Computed values

1. germanium (Ge) in No. 96, +1.5% (001) biaxial strain: N12-SX computed band gap 0.8 eV
2. ScGaCu2Te4 in No. 82, cell parameters taken from Cu2GaAlTe4: evGW@r2SCAN computed band gap 1.6 eV
3. TaZrN2 in P-62m: WC computed band gap 0.0 eV
4. 3R-WS2 in R3m, +1% uniaxial strain along [11-20], other dimensions held: r2SCAN0 computed band gap 2.2 eV; vs measured: unstrained WS2 (3R, R3m): optical gap = 2.07 eV